With r2SCAN+rVV10 shifted to the HSE06 gap, we obtain for Ga₅CuTe₈ (#111) a theoretical E_onset − Eg of 0.21 eV, a direct absorption edge (α = 10 μm⁻¹) of 1.99 eV, a direct contribution to the absorption coefficient at 589 nm of 10 per μm and a limiting efficiency of a 0.5-micrometre-thick solar cell based on the direct absorption spectrum of 25.6 %.
Calculations on La₂SiAt₂ (#164) with r2SCAN shifted to the HSE06 gap with spin–orbit coupling yield a theoretical E_onset − Eg of 0.28 eV, a direct absorption edge (α = 10 μm⁻¹) of 0.74 eV, a direct contribution to the absorption coefficient at 589 nm of 18 per μm and a limiting efficiency of a 0.5-micrometre-thick solar cell based on the direct absorption spectrum of 6.1 %.
With r2SCAN shifted to the HSE06 gap, we obtain for Ti2CoIrSb2 (Pm) a theoretical E_onset − Eg of 0.55 eV, a direct absorption edge (α = 10 μm⁻¹) of 2.13 eV, a direct contribution to the absorption coefficient at 589 nm of 9.3 per μm and a limiting efficiency of a 0.5-micrometre-thick solar cell based on the direct absorption spectrum of 18.4 %.
With r2SCAN+rVV10 shifted to the HSE06 gap, we obtain for C13H12Cl2N2OZn (P-1) a theoretical E_onset − Eg of 0.04 eV, a direct absorption edge (α = 10 μm⁻¹) of 3.04 eV, a direct contribution to the absorption coefficient at 589 nm of 0.00 per μm and a limiting efficiency of a 0.5-micrometre-thick solar cell based on the direct absorption spectrum of 5.2 %.
Calculations on Sc₃LaSe₆ (#11) with r2SCAN shifted to the HSE06 gap yield a theoretical E_onset − Eg of 0.74 eV, a direct absorption edge (α = 10 μm⁻¹) of 2.58 eV, a direct contribution to the absorption coefficient at 589 nm of 3.2 per μm and a limiting efficiency of a 0.5-micrometre-thick solar cell based on the direct absorption spectrum of 16.0 %.
Calculations on Ca2CrO4Cl (Pbcm) with r2SCAN+U shifted to the HSE06 gap yield a theoretical E_onset − Eg of 0.27 eV, a direct absorption edge (α = 10 μm⁻¹) of 4.58 eV, a direct contribution to the absorption coefficient at 589 nm of 0.00 per μm and a limiting efficiency of a 0.5-micrometre-thick solar cell based on the direct absorption spectrum of 5.6 %.
Calculations on SnAg₂SrSe₂S₂ (#5) with r2SCAN+rVV10 shifted to the HSE06 gap yield a theoretical E_onset − Eg of 1.24 eV, a direct absorption edge (α = 10 μm⁻¹) of 2.71 eV, a direct contribution to the absorption coefficient at 589 nm of 1.0 per μm and a limiting efficiency of a 0.5-micrometre-thick solar cell based on the direct absorption spectrum of 7.8 %.
With r2SCAN+rVV10 shifted to the HSE06 gap, we obtain for PdAgCl₃ (#12) a theoretical E_onset − Eg of 0.20 eV, a direct absorption edge (α = 10 μm⁻¹) of 2.65 eV, a direct contribution to the absorption coefficient at 589 nm of 0.22 per μm and a limiting efficiency of a 0.5-micrometre-thick solar cell based on the direct absorption spectrum of 17.7 %.
With r2SCAN+U shifted to the HSE06 gap, we obtain for FeMnBiSrO₆ (#146) a theoretical E_onset − Eg of 0.24 eV, a direct absorption edge (α = 10 μm⁻¹) of 3.06 eV, a direct contribution to the absorption coefficient at 589 nm of 0.00 per μm and a limiting efficiency of a 0.5-micrometre-thick solar cell based on the direct absorption spectrum of 7.9 %.
Calculations on Cd₂BaK₂Te₄ (#12) with r2SCAN+rVV10 shifted to the HSE06 gap yield a theoretical E_onset − Eg of 0.25 eV, a direct absorption edge (α = 10 μm⁻¹) of 3.06 eV, a direct contribution to the absorption coefficient at 589 nm of 0.53 per μm and a limiting efficiency of a 0.5-micrometre-thick solar cell based on the direct absorption spectrum of 17.2 %.
With r2SCAN+rVV10 shifted to the HSE06 gap, we obtain for ordered Cs₀.₅Rb₁.₅Te (#115) a theoretical E_onset − Eg of 0.38 eV, a direct absorption edge (α = 10 μm⁻¹) of 3.49 eV, a direct contribution to the absorption coefficient at 589 nm of 0.00 per μm and a limiting efficiency of a 0.5-micrometre-thick solar cell based on the direct absorption spectrum of 4.3 %.
Calculations on Cr₄Gd₄O₁₁ (#1) with r2SCAN+U shifted to the HSE06 gap yield a theoretical E_onset − Eg of 0.02 eV, a direct absorption edge (α = 10 μm⁻¹) of 2.75 eV, a direct contribution to the absorption coefficient at 589 nm of 0.00 per μm and a limiting efficiency of a 0.5-micrometre-thick solar cell based on the direct absorption spectrum of 10.0 %.
With r2SCAN shifted to the HSE06 gap, we obtain for AgYS₂ (#113) a theoretical E_onset − Eg of 0.58 eV, a direct absorption edge (α = 10 μm⁻¹) of 3.31 eV, a direct contribution to the absorption coefficient at 589 nm of 0.00 per μm and a limiting efficiency of a 0.5-micrometre-thick solar cell based on the direct absorption spectrum of 5.2 %.
With r2SCAN+rVV10 shifted to the HSE06 gap, we obtain for InTeI (#14) a theoretical E_onset − Eg of 0.14 eV, a direct absorption edge (α = 10 μm⁻¹) of 2.87 eV, a direct contribution to the absorption coefficient at 589 nm of 0.00 per μm and a limiting efficiency of a 0.5-micrometre-thick solar cell based on the direct absorption spectrum of 11.4 %.
With r2SCAN+rVV10 shifted to the HSE06 gap, we obtain for NaAgC₅O₅·2H₂O (#57) a theoretical E_onset − Eg of 0.24 eV, a direct absorption edge (α = 10 μm⁻¹) of 2.86 eV, a direct contribution to the absorption coefficient at 589 nm of 0.00 per μm and a limiting efficiency of a 0.5-micrometre-thick solar cell based on the direct absorption spectrum of 8.4 %.
Calculations on Ga₂BaTe₂Se₂ (#66) with r2SCAN+rVV10 shifted to the HSE06 gap yield a theoretical E_onset − Eg of 0.90 eV, a direct absorption edge (α = 10 μm⁻¹) of 2.82 eV, a direct contribution to the absorption coefficient at 589 nm of 0.014 per μm and a limiting efficiency of a 0.5-micrometre-thick solar cell based on the direct absorption spectrum of 5.9 %.